Calculated properties

r2SCAN run on 3C-silicon carbide [F-43m, No. 216], Rh on the Si site (Rh_Si) (remark: the spin is unsure) finished: no. of unpaired e⁻ (charge +1) = 0.0, no. of unpaired e⁻ (charge 0) = 1